DFT results

compound	symmetry	theory	bulk modulus K [GPa]
GaTmO3	P6_3cm	r2SCAN	186